ordered Hf₀.₅Zr₀.₅O₂ in Pc, Ta_Hf–Hᵢ, spin state with total moment 1 μB for defect charge -1 and 0 μB for defect charge -2, metastable form of the defect at charge -2 by HISS (remark: a lower electronic state was found; such values missed their lab check) → Franck–Condon relaxation energy in charge state -1 after a vertical transition from charge state -2 1.36 eV, dimensionless Huang–Rhys coupling constant S for the defect relaxing in charge state -1 from its charge -2 geometry 65, 1D effective phonon energy ħΩ, charge -1, -1/-2 CCD 17 meV, Franck–Condon relaxation energy in charge state -2 after a vertical transition from charge state -1 1.23 eV, dimensionless Huang–Rhys coupling constant S for the defect relaxing in charge state -2 from its charge -1 geometry 47, 1D effective phonon energy ħΩ, charge -2, -1/-2 CCD 22 meV
Co at the Ir/SiO₂ coincidence phase boundary, (111) plane of Ir against the O-terminated (0001) plane of α-quartz SiO₂, A = 0.83 nm² per solute, coincidence lattice of 13:4 surface meshes, azimuthal rotation 13.9°, SiO₂ strained by -0.4% and -0.4% by DFT (r2SCAN) (remark: this method missed its lab check; an idealized interface, with no sites tried inside the SiO2; the partner has distorted; the fracture surfaces are metastable; the bare oxygen-rich face may have a lower form) → Rice-Wang change in cleavage work per impurity atom (negative when embrittling), impurity left on the Ir side of the cleaved interface 0.96 eV, change in work of separation per unit area (solute on the Ir fracture surface) 0.18 J/m²
zircon-type HfSiO₄, Cu_Hf center, overall spin moment 2 μB when the defect charge is -1, 1 μB when it is -2 by hybrid DFT (HSE06) → mass-weighted displacement ΔQ between charge states -1 and -2 3.41 amu^½ Å, max. atomic displacement, -1/-2 0.35 Å
layered hexagonal (held flat) AlN with Mg on 12.5% of the cation sites and compensating vacancies on 4.17% of the N sites, stress-free, one quasi-random Al42Mg6N46 cell by r²SCAN+rVV10 → effective coordination number around Al 4.6, average bond length of Al 1.944 Å, effective coordination number around Mg 4.0, average bond length of Mg 2.029 Å, effective coordination number around N 4.6, average bond length of N 1.952 Å
amorphous indium zinc oxide with an atomic In:Zn ratio of 2:1, O atom (bonded to 3 In and 1 Zn; 2.92 Å from the defect) at an O vacancy (charge +2; the missing O was bonded to 4 In; nearest metals In at 2.3 Å, In at 2.4 Å, In at 2.5 Å, In at 2.8 Å and Zn at 3.4 Å) by HSE06 on r²SCAN geometries (remark: such values missed their lab check; a learned potential made the glass; the sign means little, as η is near 1) → oxygen-17 quadrupolar coupling C_Q 3.34 MHz
wurtzite AlN in P63mc, Be on Al's site next to Hf on Al's site, charge -1, spin 1/2, about C1 symmetry, nucleus: Al with 4 N at 1.87 to 1.92 Å, 2.97 Å from the atom with the most spin by PBEsol on HSE06 geometries (remark: the isotropic part lacks core polarization) → isotropic hyperfine parameter a for ²⁷Al 13.6 MHz, ²⁷Al dipolar hyperfine coupling b (A∥ = a_iso + 2b) 5.24 MHz
the reaction Ni(CH2CHCH2)2* → Ni(CH2CHCH2)* + CH2CHCH2* on Si-terminated NiSi2(111) precovered with 7.8 H per nm², 1.15 nm² cell by rev-vdW-DF2 (remark: this method missed its lab check on clean surfaces' barriers; the layer rearranges into a higher form than its reference, and a lower one may exist) → barrier height from the adsorbed reactant to the transition state 0.35 eV
antiparallel bilayer of H-WTe2 on PtS2 in AbC AcA stacking, stacking sequence read from the bottom up, capital letters denote anions, lattice-matched by strain by optB86b-vdW (remark: not checked against measurements) → Ev vs. top-surface vacuum level -4.871 eV, E_CBM − E_vac (top side) -4.198 eV